{"compound": "Sb2CrO2Se3", "space_group": "I4/mmm", "method": "SevenNet-0 (machine-learned potential)", "bulk modulus B [GPa]": 60}
{"compound": "FrK4Br5", "space_group": "Immm", "method": "PET-MAD-S 1.6 (machine-learned potential)", "formation enthalpy [eV/atom]": -2.05}
{"compound": "Mg2AgGaS4", "space_group": "I-42m", "method": "HSE06", "cell volume per atom [A^3/atom]": 22.2}
{"compound": "MoN", "space_group": "P63/mmc", "method": "r2SCAN-L", "density of electronic states g(E) within roughly 0.2 eV on either side of the Fermi level [states/eV per atom]": 0.386}
{"compound": "VMnIrNi", "space_group": "Pmmm", "system": "-2% uniaxial strain along [100]", "method": "PBEsol", "remark": "doubtful", "cell volume per atom [A^3/atom]": 11.9}
{"compound": "BaSr2O3", "space_group": "Immm", "method": "AM05", "cell volume per atom [A^3/atom]": 18.4}
{"compound": "K2TaSBr5", "space_group": "I4mm", "method": "PET-OMat-S+D3(BJ) (machine-learned potential)", "lowest Γ-point phonon frequency excluding acoustic modes (imaginary reported as negative) [cm^-1]": -30.03}
{"compound": "Ba2Ca2P2O", "space_group": "I4/mmm", "method": "r2SCAN", "CBM effective mass [m₀]": 0.26}
{"compound": "SiGe2", "space_group": "Pnnm", "method": "HSE12s", "remark": "without LO-TO splitting", "highest phonon wavenumber at q = 0 (without LO–TO splitting) [cm^-1]": 340}
{"compound": "CuNb2Sb3", "space_group": "P-4m2", "method": "HSE06", "remark": "without LO-TO splitting", "highest phonon wavenumber at q = 0 (without LO–TO splitting) [cm^-1]": 230}
{"compound": "Ca2PdSn", "space_group": "P4/mmm", "method": "BLYP", "remark": "doubtful", "density of electronic states g(E) within roughly 0.2 eV on either side of the Fermi level [states/eV per atom]": 0.340, "mean magnitude of the group velocity on the Fermi surface [10⁵ m/s]": 7.938}
{"compound": "Ag2CuSbTe4", "space_group": "I-42m", "method": "r2SCAN", "remark": "without LO-TO splitting", "highest phonon wavenumber at q = 0 (without LO–TO splitting) [cm^-1]": 170}
{"compound": "chalcopyrite CuInSe2", "space_group": "I-42d", "method": "HSE06", "calculated smallest valence-to-conduction band gap at the same k-point [eV]": 0.836, "experiment": "band gap 1.02 eV (chalcopyrite)"}
{"compound": "HfNbVN3", "space_group": "Cm", "method": "r2SCAN", "formation enthalpy [eV/atom]": -1.32}
{"compound": "Ag2GaBO4", "space_group": "I-4", "system": "-0.75% equibiaxial strain in (001)", "method": "PBEsol", "strain energy [meV/atom]": 0.490, "mean in-plane normal stress in the tension-positive convention [GPa]": -0.952}
{"compound": "InAlN2", "space_group": "P3m1", "method": "PET-OMAD-S (machine-learned potential)", "cell volume per atom [A^3/atom]": 12.9}
{"compound": "ordered InAs0.25Sb0.75", "space_group": "Pmm2", "system": "+2% equibiaxial strain in (001), other strain components zero", "method": "PBE0", "calculated band-gap energy [eV]": 0.54}
{"compound": "Au2CdSiSe3Te", "space_group": "Cm", "method": "HSE06", "formation enthalpy [eV/atom]": -0.28}
{"compound": "In7N2P4As", "space_group": "R3m", "system": "-1.5% [11-20] uniaxial strain", "method": "HISS", "strain energy [meV/atom]": 1.451, "uniaxial tensile stress (negative in compression) [GPa]": -1.542}
{"compound": "HfZr5AuSn", "space_group": "Pmm2", "method": "r2SCAN", "average nearest-neighbor distance around Hf (CN = 14) [Å]": 3.224}
{"compound": "RbNaTeCl6", "space_group": "P312", "method": "r2SCAN+D3(BJ)", "cell volume per atom [A^3/atom]": 32.2}
{"compound": "SnIn", "space_group": "C2/m", "method": "r2SCAN", "cell volume per atom [A^3/atom]": 26.7}
{"compound": "TiRhAu", "space_group": "C2/c", "method": "HSE06", "density of electronic states g(E) within roughly 0.2 eV on either side of the Fermi level [states/eV per atom]": 0.239, "VRH shear modulus G [GPa]": 45.86, "E_VRH [GPa]": 127.7, "polycrystalline Poisson's ratio ν (Hill average)": 0.392, "aggregate compressional wave velocity VP [km/s]": 4.558, "shear sound speed (polycrystalline) [km/s]": 1.918}
{"compound": "rhombohedral BaTiO3", "system": "+2.25% [11-20] uniaxial strain, lateral dimensions fixed", "method": "PBEsol", "calculated smallest valence-to-conduction band gap at the same k-point [eV]": 2.778, "experiment": "unstrained BaTiO3 (P4mm): smallest direct gap 3.05 eV (298 K, optical absorption)"}
{"compound": "ordered Mg0.5Zn0.5Se", "space_group": "P-4m2", "method": "PBEsol+D3(BJ)", "calculated smallest valence-to-conduction band gap at the same k-point [eV]": 2.006}
{"compound": "ordered In0.25Ga0.75N", "space_group": "Pmm2", "method": "HSE06", "remark": "without LO-TO splitting", "highest phonon wavenumber at q = 0 (without LO–TO splitting) [cm^-1]": 696}
{"compound": "LuOs2Si2", "space_group": "I4/mmm", "method": "PET-OMAD-S (machine-learned potential)", "bulk modulus B [GPa]": 173}
{"compound": "CuGaAl", "space_group": "F-43m", "method": "PBEsol", "bulk resistivity at room temperature [uOhm cm]": 4.7}
{"compound": "zincblende Si0.5Ge0.5", "method": "GW (G0W0@HSE06)", "calculated smallest valence-to-conduction band gap at the same k-point [eV]": 2.923}
{"compound": "wurtzite BeSe", "space_group": "P63mc", "system": "+3% biaxial strain in the (11-20) plane", "method": "HSE06", "calculated smallest valence-to-conduction band gap at the same k-point [eV]": 4.631, "experiment": "unstrained BeSe (zincblende, F-43m): smallest direct gap 5.5 eV (direct gap at zone centre)"}
{"compound": "V2Ag", "space_group": "Fmmm", "method": "HSE06", "remark": "without LO-TO splitting", "highest phonon wavenumber at q = 0 (without LO–TO splitting) [cm^-1]": 319}
{"compound": "Y2CoGa3", "space_group": "Cm", "method": "PBEsol", "cell volume per atom [A^3/atom]": 18.5}